EuAuSi (P-6m2); r2SCAN; net spin moment 0.00 Bohr magnetons per atom